{"formula": "K2FeF4", "sg": "I4/mmm", "xc": "HSE", "calculated bandgap [eV]": 3.58}
{"formula": "Sr2Pt2Zn", "sg": "Immm", "xc": "r²SCAN", "reflectivity (450 nm) [%]": 41, "reflectivity (550 nm) [%]": 42, "reflectivity (633 nm) [%]": 41, "reflectivity (650 nm) [%]": 44}
{"formula": "C10H20N2O6", "sg": "P21/c", "xc": "r2SCAN+rVV10", "∂E_g/∂p [meV/GPa]": -68.1, "calculated V(dE_g/dV) [eV]": 0.84, "calculated a_V (lowest direct gap) [eV]": 0.80, "bulk modulus B [GPa]": 12.4}
{"formula": "Ba3Cr2NpO9", "sg": "P-3m1", "xc": "r2SCAN+U shifted to the HSE06 gap", "calculated blueshift of the absorption onset from the bandgap [eV]": 0.06, "optical absorption edge at 10 μm⁻¹ (direct transitions only) [eV]": 2.89, "α_dir(589 nm) [per μm]": 0.00, "ideal PCE at 0.5 μm absorber thickness (direct transitions only) [%]": 7.3}
{"formula": "C8H6F3IO6S", "sg": "P-1", "xc": "HSE", "calculated minimum vertical gap between the valence and conduction bands [eV]": 4.35, "calculated band gap with SOC [eV]": 4.34, "calculated spin-orbit-corrected direct band-gap energy [eV]": 4.36}
{"formula": "SmSBr", "sg": "Pmmn", "xc": "r2SCAN+rVV10", "effective hole mass parallel to b [mₑ]": 0.21, "hole effective mass along the a axis [mₑ]": 1.1}
{"formula": "Ir4ZnB3", "sg": "Pmmm", "xc": "r²SCAN", "reflectivity (450 nm) [%]": 44, "reflectivity (550 nm) [%]": 41, "reflectivity (633 nm) [%]": 43, "reflectivity (650 nm) [%]": 43}
{"formula": "Sm3MnAlS7", "sg": "P63", "xc": "r²SCAN", "average spin moment per Mn atom including induced moments [μ_B]": 4.92}
{"formula": "Gd2V2O7", "sg": "Fd-3m", "xc": "r2SCAN+U shifted to the HSE06 gap", "refractive index in the long-wavelength limit": 2.33, "ε_inf": 5.43, "index of refraction at 589 nm": 2.48, "optical absorption edge at 1 μm⁻¹ (direct transitions only) [eV]": 2.64, "calculated blueshift of the absorption onset from the bandgap [eV]": 0.68, "optical absorption edge at 10 μm⁻¹ (direct transitions only) [eV]": 2.71}
{"formula": "Pt4GaSb", "sg": "P4/mmm", "xc": "r²SCAN", "mean Bader effective charge Q_B of Pt [e]": -0.50, "mean Bader effective charge Q_B of Ga [e]": 0.93, "mean Bader effective charge Q_B of Sb [e]": 1.05}
{"formula": "C17H18O3", "sg": "Cc", "xc": "r2SCAN+rVV10", "average atomic basin volume of carbon from Bader analysis [Å3]": 9.8, "average atomic basin volume of hydrogen from Bader analysis [Å3]": 6.4, "average atomic basin volume of oxygen from Bader analysis [Å3]": 14.2}
{"formula": "K2LiMnH6", "sg": "P-3m1", "xc": "r2SCAN shifted to the HSE06 gap", "optical absorption edge at 1 μm⁻¹ (direct transitions only) [eV]": 2.93, "calculated blueshift of the absorption onset from the bandgap [eV]": 0.14, "optical absorption edge at 10 μm⁻¹ (direct transitions only) [eV]": 5.89, "α_dir(589 nm) [per μm]": 0.00, "ideal PCE at 0.5 μm absorber thickness (direct transitions only) [%]": 3.2}
{"formula": "SnTaTe2", "sg": "P-6m2", "xc": "r2SCAN+rVV10", "orbital-resolved DOS at E_F for Sn 5s (eV⁻¹ per Sn atom)": 0.090, "orbital-resolved DOS at E_F for Sn 5p (eV⁻¹ per Sn atom)": 0.44, "orbital-resolved DOS at E_F for Ta 5d (eV⁻¹ per Ta atom)": 1.17, "orbital-resolved DOS at E_F for Te 5s (eV⁻¹ per Te atom)": 0.009, "orbital-resolved DOS at E_F for Te 5p (eV⁻¹ per Te atom)": 0.17}
{"formula": "MgAl2Se4", "sg": "P-42m", "xc": "r2SCAN+rVV10", "cell volume per atom [A^3/atom]": 24.9}
{"formula": "Nb2RhPd6", "sg": "C2/m", "xc": "r²SCAN", "average atomic basin volume of niobium from Bader analysis [Å3]": 12.8, "average atomic basin volume of rhodium from Bader analysis [Å3]": 15.7, "average atomic basin volume of palladium from Bader analysis [Å3]": 16.0}
{"formula": "orthorhombic perovskite CaRuO3", "xc": "HSE", "calculated bandgap [eV]": 0.00, "measured": "band gap 0 eV (a metal, no gap)"}
{"formula": "Au8Si", "sg": "I4/mmm", "xc": "r²SCAN", "electronic density of states N(E_F) with SO coupling [per eV per atom]": 0.34}
{"formula": "BaCaMnTe3", "sg": "Cmcm", "xc": "r2SCAN+rVV10", "magnetization M [Bohr magnetons per atom]": 0.00}
{"formula": "Ba2MgAgAu", "sg": "P4/nmm", "xc": "r²SCAN", "intraband plasma frequency [eV]": 3.12, "root-mean-square Fermi velocity [×10⁵ m/s]": 4.31, "ρ_0λ product [×10⁻¹⁶ Ω m²]": 24.8, "minimum unscreened plasma frequency [eV]": 1.48, "ħω_p (max) [eV]": 3.67, "ρ × λ (best axis) [×10⁻¹⁶ Ω m²]": 18.2}
{"formula": "CrOF3", "sg": "P41", "xc": "r2SCAN+U", "average atomic basin volume of chromium from Bader analysis [Å3]": 6.5, "average atomic basin volume of oxygen from Bader analysis [Å3]": 13.8, "average atomic basin volume of fluorine from Bader analysis [Å3]": 12.9}
{"formula": "MgMoF5", "sg": "P21/c", "xc": "r2SCAN+U", "formation energy [eV per atom]": -3.17}
{"formula": "SrMnRhP2", "sg": "I-4m2", "xc": "r²SCAN", "average atomic basin volume of strontium from Bader analysis [Å3]": 18.6, "average atomic basin volume of manganese from Bader analysis [Å3]": 11.4, "average atomic basin volume of rhodium from Bader analysis [Å3]": 18.2, "average atomic basin volume of phosphorus from Bader analysis [Å3]": 22.1}
{"formula": "Bi2CdIrO8", "sg": "Cmmm", "xc": "r²SCAN", "electronic density of states N(E_F) with SO coupling [per eV per atom]": 0.10}
{"formula": "brownmillerite-type Ca2MnAlO5", "xc": "r2SCAN+U", "intraband plasma frequency [eV]": 1.45, "root-mean-square Fermi velocity [×10⁵ m/s]": 3.95, "ρ_0λ product [×10⁻¹⁶ Ω m²]": 102, "minimum unscreened plasma frequency [eV]": 1.21, "ħω_p (max) [eV]": 1.66, "ρ × λ (best axis) [×10⁻¹⁶ Ω m²]": 93.0}
{"formula": "HfTi2Ni2Pd2As4", "sg": "Pm", "xc": "r²SCAN", "electronic density of states N(E_F) with SO coupling [per eV per atom]": 0.16}
{"formula": "SrCa2Sn3Te6", "sg": "C2/m", "xc": "r2SCAN+rVV10", "conduction-band effective mass [mₑ]": 0.31}
{"formula": "YPt2ZnAl", "sg": "I-4m2", "xc": "r²SCAN", "mean Bader effective charge Q_B of Y [e]": 1.87, "mean Bader effective charge Q_B of Pt [e]": -2.05, "mean Bader effective charge Q_B of Zn [e]": 0.30, "mean Bader effective charge Q_B of Al [e]": 1.93}
{"formula": "WCr7", "sg": "R-3m", "xc": "r²SCAN", "shortest Cr–Cr distance [angstrom]": 2.55, "nearest-neighbour W–Cr distance [angstrom]": 2.59}
{"formula": "ordered W0.375Mo0.625", "sg": "Pmm2", "xc": "r²SCAN", "reflectivity (450 nm) [%]": 59, "reflectivity (550 nm) [%]": 58, "reflectivity (633 nm) [%]": 58, "reflectivity (650 nm) [%]": 58}
{"formula": "Sc2Te3", "sg": "P21/m", "xc": "r2SCAN+rVV10", "electron DOS effective mass [mₑ]": 1.6, "effective conduction band density of states (300 K) [per cm³]": 5.3e+19, "energy separation to the next conduction band [eV]": 0.00, "valence-band hole effective mass [mₑ]": 0.37, "hole DOS mass m_dh [mₑ]": 0.45, "N_v at 300 K [per cm³]": 7.7e+18}
{"formula": "RbCl3", "sg": "Pnma", "xc": "HSE", "calculated bandgap [eV]": 3.96}
{"formula": "SrIr", "sg": "P63/mmc", "xc": "r²SCAN", "shortest Ir–Ir distance [angstrom]": 2.41, "nearest-neighbour Sr–Ir distance [angstrom]": 3.20}